Calculated properties

binary-encounter-Bethe (BEB) theory on G0W0 levels//ωB97X-D3(BJ) run on gaseous NbO2F, name: fluorodioxoniobium (remark: not checked against measurements) finished: total cross section for ionization by electron impact at 12 eV = 0.0517 Å², total cross section for ionization by electron impact at 15 eV = 0.761 Å², total cross section for ionization by electron impact at 20 eV = 2.56 Å², total cross section for ionization by electron impact at 30 eV = 5.12 Å², total cross section for ionization by electron impact at 50 eV = 7.60 Å², total cross section for ionization by electron impact at 70 eV = 8.53 Å²
LAK on r²SCAN geometries run on amorphous In2O3, In atom (bonded to 6 O; 3.96 Å from the defect) at interstitial H (charge +1; as a hydroxyl; nearest metals In at 2.6 Å, In at 2.7 Å, In at 2.8 Å, In at 2.9 Å and In at 2.9 Å) (remark: such values missed their lab check, which had only other elements; a learned potential made the glass) finished: quadrupole coupling constant C_Q of ¹¹⁵In = 212 MHz